sX-LDA predicts that Hg3Se2Te (space group P3m1, #156) has a calculated band gap of 0.00 eV.

PBEsol predicts that LaIrAl (space group P-62m, #189) has a calculated band gap of 0.00 eV.

HSE06 gives L10 VPt ((100) plane strained biaxially by +4.5%) a calculated band gap of 0.00 eV.

HISS predicts that AuIrO2 (space group P63/mmc) (on the lattice of AuAlO2) has a calculated band gap of 2.68 eV.

LAK predicts that SnHfO3 (space group R3m, #160) ((0001) plane strained biaxially by -3%) has a calculated band gap of 3.31 eV.

HSE06 predicts that Pd4PtAg4 (space group I4/mmm, #139) ([001] axis strained uniaxially by -2%) has a calculated band gap of 0.00 eV.

HSE06 gives NbW2 (space group C2/m, #12) a calculated band gap of 0.00 eV.

OFR2 predicts that Lu3ScB8 (space group P6/mmm) (+2% biaxial strain in the (11-20) plane, other dimensions held) has a calculated band gap of 0.00 eV.

PBEsol predicts that ZrGaAl (space group Pmma, #51) (remark: doubtful: it relaxed to a cell whose proportions differ from the given one's by over 8%) has a calculated band gap of 0.00 eV.

WC gives MgCd2S3 (space group P-3m1, #164) ((0001) plane strained biaxially by -1.5%) a calculated band gap of 0.70 eV.

In the lab, Cs2TeI6 (Fm-3m) shows an optical gap of 1.59 eV (approximate, UV-visible diffuse reflectance). LDA gives vacancy-ordered double perovskite cesium tellurium iodide a calculated band gap of 0.93 eV.

PBEsol+DMFT gives Hf2TiVN2 (space group Pm, #6) a calculated band gap of 0.00 eV.

GAM predicts that CuAgIn2S4 (space group I-4) has a calculated band gap of 0.48 eV.

PBEsol gives InGa2AlP4 (space group R3m, #160) a calculated band gap of 1.23 eV.

DD-RSH-CAM predicts that Cd3ZnSe4 (space group P-4m2, #115) has a calculated band gap of 2.08 eV.

HISS predicts that Zr2ZnIn (space group Pmmm, #47) has a calculated band gap of 0.00 eV.